Crystal & Symmetry & Case & Theory & Remark & Result & experiment \\
\hline
Y₃Sc₂InN₆ & #164 & neutral nitrogen self-interstitial, relative to the pure elements, supercell of 36 atoms & hybrid DFT (HSE06) & doubtful: it includes the strain energy of another functional's geometry & defect formation energy 2.88 eV & - \\
InMnVF₆ & #149 & - & hybrid DFT (HSE06) & - & net magnetic moment μ 0.78 μB/atom & - \\
Rh2O3(II)-type Fe₂O₃ & - & selenium on the oxygen site (site 1 of 2), on 1 of 24 sublattice sites & DFT (r2SCAN) & doubtful: the run may have ended in a false, metastable or unconverged electronic or spin state & net μ_spin per cell 71.99 Bohr magnetons & - \\
(100)-oriented BaNi₂SnSb surface & #129 & 6.8 Å thick film & BEEF-vdW & - & E_vac − E_F 3.60 eV & - \\
ordered PdIn₀.₅Ga₀.₅ & #194 & cadmium on the indium site, on 1 of 8 sublattice sites & hybrid DFT (HSE06) & doubtful & ΔE_sub 0.48 eV & - \\
SrZn₅ & #191 & zirconium on the strontium site, on 1 of 6 sublattice sites & DFT (PBEsol) & - & ΔE_sub 0.51 eV & - \\
MnAu₁₄Ge & #38 & neutral gold vacancy (site 6 of 7), relative to the pure elements, supercell of 32 atoms & r2SCAN+rVV10 & doubtful: it includes the strain energy of another functional's geometry & defect formation energy 0.77 eV & - \\
MgPb₂S₂Se & #139 & neutral lead self-interstitial, simulation box of 30 atoms & M11 & - & theoretical HOMO-LUMO gap 4.653 eV & - \\
(001)-oriented Sr₂CuP₂O₈ surface & #12 & 12.6 Å thick film & SevenNet-l3i5 (machine-learned potential) & not the ground state & surface formation energy 0.37 J m-2 & - \\
Au3Ag8 & - & (100) film, about 9 Å thick ({510} on the underlying cubic axes), with Zn for the outermost Ag & DFT (PBEsol) & - & E_vac − E_F 4.37 eV & - \\
Ni₂HfGe₂ & #139 & - & SevenNet-0 (machine-learned potential) & - & bulk elastic modulus 161 GPa & - \\
Ca₂NH & #227 & neutral hydrogen self-interstitial, relative to the pure elements, supercell of 32 atoms & hybrid DFT (HSE06) & doubtful: it includes the strain energy of another functional's geometry & defect formation energy 0.94 eV & - \\
(101)-oriented Ti₄IrCo surface & #123 & 11.5 Å thick film & BLYP & - & density of states within about 0.2 eV of the Fermi energy 0.954 states/eV per atom; spin polarization near E_F -0.18 %; highest spin moment of any atom 0.134 Bohr magnetons & - \\
BaZn & Pm-3m & (110) surface, 16.9 Å film & DFT (PBEsol) & - & surface formation energy 0.52 J m-2 & - \\
Al₆Ge₅ & #167 & antimony on the germanium site (6-fold site), on 1 of 30 sublattice sites & PBEsol+D3 & - & theoretical widest band gap in the vicinity of the Fermi level 0.376 eV; theoretical HOMO-LUMO gap 0.000 eV & - \\
Ga2Te4Se & C2/m & - & PET-OMAD-S+D3(BJ) (machine-learned potential) & - & bulk elastic modulus 34 GPa & - \\
BaCoGa₄ & #51 & nickel on the cobalt site, on 1 of 4 sublattice sites & DFT (PBEsol) & - & density of states within about 0.4 eV of the Fermi energy 0.423 states/eV per atom & - \\
PtCuAl2 & Fm-3m & - & DFT (PBEsol) & - & density of states within about 0.4 eV of the Fermi energy 0.214 states/eV per atom & - \\
BaTl2Mo2O8 & R-3m & - & DFT (PBEsol) & - & formation enthalpy -2.01 eV atom⁻¹ & - \\
GeCu₂O₄ & #15 & tin on the germanium site, on 1 of 4 sublattice sites & DFT (r2SCAN) & - & a-axis lattice constant 7.953 Å; b-axis length 7.942 Å; cell length c 6.327 Å; ⟨d_NN⟩ (dopant site, 4-fold coordination) 1.968 Å; relative variation of the volume per atom 2.489 % & - \\
Ta₄W₃Ru & #47 & neutral nitrogen in an interstitial position, simulation box of 32 atoms & r2SCAN+rVV10 & - & density of states within about 0.4 eV of the Fermi energy 0.467 states/eV per atom & - \\
ordered AlAs₀.₅Sb₀.₅ & #25 & neutral aluminum-on-arsenic antisite defect (site 2 of 2), relative to the pure elements, supercell of 48 atoms & SevenNet-0 (machine-learned potential) & - & defect formation energy 2.15 eV & - \\
SrAgF4 & I4/mcm & - & DFT (PBEsol) & - & formation enthalpy -2.52 eV atom⁻¹ & - \\
CsBH₄ & #216 & - & PET-MAD-S 1.6 (machine-learned potential) & - & formation enthalpy -0.43 eV atom⁻¹ & CsBH4 (Fm-3m): formation enthalpy = -264 kJ/mol, or -0.456 eV/atom (298 K) \\